DFT results

MgZr$_2$Zn$_2$ intermetallic (No. 65) / DFT (r2SCAN) / colour CIELAB (L*) 80 / colour CIELAB (a*) 2 / colour CIELAB (b*) 4 / colour CIELAB (C*) 5
LaAu$_3$Ga$_3$ intermetallic (No. 59) / DFT (r2SCAN) / colour CIELAB (L*) 79 / colour CIELAB (a*) 3 / colour CIELAB (b*) -1 / colour CIELAB (C*) 3
Cu12Ga3Al (P4/mmm) / DFT (r2SCAN) / colour CIELAB (L*) 82 / colour CIELAB (a*) 3 / colour CIELAB (b*) 2 / colour CIELAB (C*) 4
strontium palladium antimonide (Sr$_3$Pd$_2$Sb$_3$) (No. 63) / r2SCAN+rVV10 / colour CIELAB (L*) 69 / colour CIELAB (a*) 5 / colour CIELAB (b*) 1 / colour CIELAB (C*) 5
Ca2Pd6B (P4/mmm) / DFT (r2SCAN) / colour CIELAB (L*) 78 / colour CIELAB (a*) 0.00 / colour CIELAB (b*) 1 / colour CIELAB (C*) 1
lanthanum yttrium aluminum oxide (LaY$_2$AlO) (No. 123) / DFT (r2SCAN) / colour CIELAB (L*) 81 / colour CIELAB (a*) 2 / colour CIELAB (b*) 3 / colour CIELAB (C*) 3
BaTl$_2$ intermetallic (No. 194) / DFT (r2SCAN) / colour CIELAB (L*) 84 / colour CIELAB (a*) 1 / colour CIELAB (b*) 9 / colour CIELAB (C*) 9
calcium magnesium zinc germanide (Ca$_2$Mg$_3$Zn$_3$Ge$_3$) (No. 189) / DFT (r2SCAN) / colour CIELAB (L*) 75 / colour CIELAB (a*) 0.00 / colour CIELAB (b*) -9 / colour CIELAB (C*) 9
Ti$_2$MoNi$_9$ intermetallic (No. 123) / DFT (r2SCAN) / colour CIELAB (L*) 85 / colour CIELAB (a*) 0.00 / colour CIELAB (b*) -1 / colour CIELAB (C*) 1
W2OsB2 (Pnnm) / DFT (r2SCAN) / colour CIELAB (L*) 81 / colour CIELAB (a*) 0.00 / colour CIELAB (b*) 2 / colour CIELAB (C*) 2
YAg2SnS4 (I-4m2) / DFT (r2SCAN) / colour CIELAB (L*) 57 / colour CIELAB (a*) 4 / colour CIELAB (b*) -8 / colour CIELAB (C*) 9
scandium nickel palladium silicide (ScNiPdSi$_3$) (No. 139) / DFT (r2SCAN) / colour CIELAB (L*) 76 / colour CIELAB (a*) 0.00 / colour CIELAB (b*) 5 / colour CIELAB (C*) 5
NiPd$_6$Cu intermetallic (No. 123) / DFT (r2SCAN) / colour CIELAB (L*) 87 / colour CIELAB (a*) 1 / colour CIELAB (b*) 4 / colour CIELAB (C*) 4
Nb$_3$Fe$_2$ intermetallic (No. 123) / DFT (r2SCAN) / colour CIELAB (L*) 80 / colour CIELAB (a*) 1 / colour CIELAB (b*) 1 / colour CIELAB (C*) 1
bismuth arsenide (Bi$_3$As) (No. 25) / r2SCAN+rVV10 / colour CIELAB (L*) 90 / colour CIELAB (a*) -2 / colour CIELAB (b*) 0.00 / colour CIELAB (C*) 2
Ca$_2$Pd$_2$In intermetallic (No. 65) / DFT (r2SCAN) / colour CIELAB (L*) 80 / colour CIELAB (a*) 0.00 / colour CIELAB (b*) 6 / colour CIELAB (C*) 6
Sr$_2$ZnIn$_2$ intermetallic (No. 38) / DFT (r2SCAN) / colour CIELAB (L*) 76 / colour CIELAB (a*) 5 / colour CIELAB (b*) 3 / colour CIELAB (C*) 6
Mg3Rh2Au (Cmmm) / DFT (r2SCAN) / colour CIELAB (L*) 82 / colour CIELAB (a*) 0.00 / colour CIELAB (b*) 7 / colour CIELAB (C*) 7
La$_8$P$_3$S$_5$ (No. 166) / r2SCAN+rVV10 / colour CIELAB (L*) 45 / colour CIELAB (a*) -10 / colour CIELAB (b*) -21 / colour CIELAB (C*) 23
BaCa2PdO5 (Immm) / DFT (r2SCAN) / colour CIELAB (L*) 47 / colour CIELAB (a*) 5 / colour CIELAB (b*) -8 / colour CIELAB (C*) 10
Y$_3$IrPtIn$_3$ intermetallic (No. 174) / DFT (r2SCAN) / colour CIELAB (L*) 79 / colour CIELAB (a*) 0.00 / colour CIELAB (b*) 4 / colour CIELAB (C*) 4
Mg$_2$Rh$_2$Zn intermetallic (No. 127) / DFT (r2SCAN) / colour CIELAB (L*) 79 / colour CIELAB (a*) 2 / colour CIELAB (b*) 7 / colour CIELAB (C*) 7
SrCaPdZn intermetallic (No. 160) / r2SCAN+rVV10 / colour CIELAB (L*) 84 / colour CIELAB (a*) -2 / colour CIELAB (b*) 11 / colour CIELAB (C*) 12
Zr2Al3C4 (P63/mmc) / DFT (r2SCAN) / colour CIELAB (L*) 65 / colour CIELAB (a*) -6 / colour CIELAB (b*) 5 / colour CIELAB (C*) 8
Mg$_4$Hf intermetallic (No. 139) / DFT (r2SCAN) / colour CIELAB (L*) 89 / colour CIELAB (a*) -6 / colour CIELAB (b*) -2 / colour CIELAB (C*) 6
yttrium scandium boride (YScB$_{12}$) (No. 123) / DFT (r2SCAN) / colour CIELAB (L*) 57 / colour CIELAB (a*) -11 / colour CIELAB (b*) -10 / colour CIELAB (C*) 15
BaCa$_5$Au$_6$ intermetallic (No. 10) / DFT (r2SCAN) / colour CIELAB (L*) 68 / colour CIELAB (a*) 17 / colour CIELAB (b*) 8 / colour CIELAB (C*) 19
La2BiAs (P63/mmc) / r2SCAN+rVV10 / colour CIELAB (L*) 68 / colour CIELAB (a*) -5 / colour CIELAB (b*) 1 / colour CIELAB (C*) 5
Ca$_2$GaSn$_2$ intermetallic (No. 127) / DFT (r2SCAN) / colour CIELAB (L*) 78 / colour CIELAB (a*) 0.00 / colour CIELAB (b*) 2 / colour CIELAB (C*) 2
strontium yttrium scandium sulfide (Sr$_2$YScS$_4$) (No. 10) / DFT (r2SCAN) / colour CIELAB (L*) 43 / colour CIELAB (a*) 31 / colour CIELAB (b*) 26 / colour CIELAB (C*) 40
Sc4Pd2Pt (R-3m) / DFT (r2SCAN) / colour CIELAB (L*) 76 / colour CIELAB (a*) -1 / colour CIELAB (b*) 24 / colour CIELAB (C*) 24
strontium palladium gallium antimonide (SrPd$_2$GaSb) (No. 129) / DFT (r2SCAN) / colour CIELAB (L*) 80 / colour CIELAB (a*) 0.00 / colour CIELAB (b*) 13 / colour CIELAB (C*) 13